Zr$_{2}$ON$_{2}$ (P1, triclinic) was studied in r2SCAN meta-GGA, where its most intense Raman peak equals 472 cm^-1, its percentage contribution of the strongest mode to the total integrated Raman intensity equals 5, its Raman efficiency dS/dΩ of the most intense line equals 130 ×10⁻⁹ per cm per sr, its Raman scattering efficiency integrated over the whole spectrum equals 2900 ×10⁻⁹ per cm per sr and its Tr(ε$_{∞}$)/3 equals 7.04.

Within r2SCAN meta-GGA, Zn$_{2}$SnSiP$_{4}$ (I-4, tetragonal) is found to have a most intense Raman peak of 320 cm^-1, a percentage contribution of the strongest mode to the total integrated Raman intensity of 43, a Raman efficiency dS/dΩ of the most intense line of 3300 ×10⁻⁹ per cm per sr, a Raman scattering efficiency integrated over the whole spectrum of 7700 ×10⁻⁹ per cm per sr and a Tr(ε$_{∞}$)/3 of 9.99.

Within r2SCAN+rVV10 and r2SCAN, BaCaMgP$_{2}$ (Cmc2$_{1}$, orthorhombic) is found to have a most intense Raman peak of 163 cm^-1, a percentage contribution of the strongest mode to the total integrated Raman intensity of 14, a Raman efficiency dS/dΩ of the most intense line of 330 ×10⁻⁹ per cm per sr, a Raman scattering efficiency integrated over the whole spectrum of 2400 ×10⁻⁹ per cm per sr and a Tr(ε$_{∞}$)/3 of 7.49.

Within r2SCAN meta-GGA, LaSb$_{5}$O$_{12}$ (R-3m, rhombohedral) is found to have a most intense Raman peak of 189 cm^-1, a percentage contribution of the strongest mode to the total integrated Raman intensity of 33, a Raman efficiency dS/dΩ of the most intense line of 290 ×10⁻⁹ per cm per sr, a Raman scattering efficiency integrated over the whole spectrum of 870 ×10⁻⁹ per cm per sr and a Tr(ε$_{∞}$)/3 of 4.09.

Within r2SCAN meta-GGA, zinc orthoarsenate (P2$_{1}$/c, monoclinic) is found to have a most intense Raman peak of 852 cm^-1, a percentage contribution of the strongest mode to the total integrated Raman intensity of 38, a Raman efficiency dS/dΩ of the most intense line of 210 ×10⁻⁹ per cm per sr, a Raman scattering efficiency integrated over the whole spectrum of 550 ×10⁻⁹ per cm per sr and a Tr(ε$_{∞}$)/3 of 3.17.

Hf$_{3}$GeO$_{8}$ (P-43m, cubic) was studied in r2SCAN meta-GGA, where its most intense Raman peak equals 287 cm^-1, its percentage contribution of the strongest mode to the total integrated Raman intensity equals 41, its Raman efficiency dS/dΩ of the most intense line equals 200 ×10⁻⁹ per cm per sr, its Raman scattering efficiency integrated over the whole spectrum equals 480 ×10⁻⁹ per cm per sr and its Tr(ε$_{∞}$)/3 equals 4.58.

titanite-type CaAlTaO$_{5}$ was studied in r2SCAN meta-GGA, where its most intense Raman peak equals 443 cm^-1, its percentage contribution of the strongest mode to the total integrated Raman intensity equals 17, its Raman efficiency dS/dΩ of the most intense line equals 48 ×10⁻⁹ per cm per sr, its Raman scattering efficiency integrated over the whole spectrum equals 280 ×10⁻⁹ per cm per sr and its Tr(ε$_{∞}$)/3 equals 3.66.

Within r2SCAN meta-GGA, Mg$_{2}$SeS (P-4m2, tetragonal) is found to have a most intense Raman peak of 332 cm^-1, a percentage contribution of the strongest mode to the total integrated Raman intensity of 48, a Raman efficiency dS/dΩ of the most intense line of 25 ×10⁻⁹ per cm per sr, a Raman scattering efficiency integrated over the whole spectrum of 51 ×10⁻⁹ per cm per sr and a Tr(ε$_{∞}$)/3 of 4.01.

Within r2SCAN meta-GGA, double perovskite Sr$_{2}$CaMoO$_{6}$ is found to have a most intense Raman peak of 785 cm^-1, a percentage contribution of the strongest mode to the total integrated Raman intensity of 47, a Raman efficiency dS/dΩ of the most intense line of 390 ×10⁻⁹ per cm per sr, a Raman scattering efficiency integrated over the whole spectrum of 830 ×10⁻⁹ per cm per sr and a Tr(ε$_{∞}$)/3 of 4.29.

Within r2SCAN meta-GGA, Rb$_{3}$VO(CO$_{3}$)(O$_{2}$)$_{2}$ (Cm, monoclinic) is found to have a most intense Raman peak of 492 cm^-1, a percentage contribution of the strongest mode to the total integrated Raman intensity of 15, a Raman efficiency dS/dΩ of the most intense line of 47 ×10⁻⁹ per cm per sr, a Raman scattering efficiency integrated over the whole spectrum of 320 ×10⁻⁹ per cm per sr and a Tr(ε$_{∞}$)/3 of 2.55.

huntite-type terbium aluminum borate was studied in r2SCAN meta-GGA, where its most intense Raman peak equals 1023 cm^-1, its percentage contribution of the strongest mode to the total integrated Raman intensity equals 28, its Raman efficiency dS/dΩ of the most intense line equals 11 ×10⁻⁹ per cm per sr, its Raman scattering efficiency integrated over the whole spectrum equals 41 ×10⁻⁹ per cm per sr and its Tr(ε$_{∞}$)/3 equals 3.09.

CuAlGeTe$_{4}$ (I-4, tetragonal) was studied in r2SCAN+rVV10 and r2SCAN, where its most intense Raman peak equals 132 cm^-1, its percentage contribution of the strongest mode to the total integrated Raman intensity equals 45, its Raman efficiency dS/dΩ of the most intense line equals 71000 ×10⁻⁹ per cm per sr, its Raman scattering efficiency integrated over the whole spectrum equals 160000 ×10⁻⁹ per cm per sr and its Tr(ε$_{∞}$)/3 equals 11.94.

Within r2SCAN+rVV10 and r2SCAN, AgZn$_{2}$InTe$_{4}$ (I-42m, tetragonal) is found to have a most intense Raman peak of 128 cm^-1, a percentage contribution of the strongest mode to the total integrated Raman intensity of 43, a Raman efficiency dS/dΩ of the most intense line of 3800 ×10⁻⁹ per cm per sr, a Raman scattering efficiency integrated over the whole spectrum of 9000 ×10⁻⁹ per cm per sr and a Tr(ε$_{∞}$)/3 of 8.69.

MgZn$_{4}$Se$_{5}$ (P3m1, trigonal) was studied in r2SCAN meta-GGA, where its most intense Raman peak equals 53 cm^-1, its percentage contribution of the strongest mode to the total integrated Raman intensity equals 28, its Raman efficiency dS/dΩ of the most intense line equals 21 ×10⁻⁹ per cm per sr, its Raman scattering efficiency integrated over the whole spectrum equals 74 ×10⁻⁹ per cm per sr and its Tr(ε$_{∞}$)/3 equals 5.86.

Within r2SCAN+rVV10 and r2SCAN, In2AlAsSe3 (Cm) is found to have a most intense Raman peak of 135 cm^-1, a percentage contribution of the strongest mode to the total integrated Raman intensity of 46, a Raman efficiency dS/dΩ of the most intense line of 5300 ×10⁻⁹ per cm per sr, a Raman scattering efficiency integrated over the whole spectrum of 11000 ×10⁻⁹ per cm per sr and a Tr(ε$_{∞}$)/3 of 7.31.

Within r2SCAN meta-GGA, magnesium iodate (P2$_{1}$, monoclinic) is found to have a most intense Raman peak of 800 cm^-1, a percentage contribution of the strongest mode to the total integrated Raman intensity of 13, a Raman efficiency dS/dΩ of the most intense line of 270 ×10⁻⁹ per cm per sr, a Raman scattering efficiency integrated over the whole spectrum of 2100 ×10⁻⁹ per cm per sr and a Tr(ε$_{∞}$)/3 of 3.45.